[DFT (PBE)] Al9Fe3Er2 [Cmcm, no. 63]: formation energy per atom = -0.4 eV atom⁻¹
[vdW-DF2] beta-Sn3N4 [P63/m], started as P63 (remark: doubtful: it includes the strain energy of another functional's geometry): formation energy per atom = 0.4 eV atom⁻¹
[rev-vdW-DF2] D022 TaNi3 [I4/mmm] (remark: doubtful: it includes the strain energy of another functional's geometry): formation energy per atom = -0.4 eV atom⁻¹
[DFT (PBE)] Zr2WHfS8 [C2/m, no. 12]: formation energy per atom = -1.2 eV atom⁻¹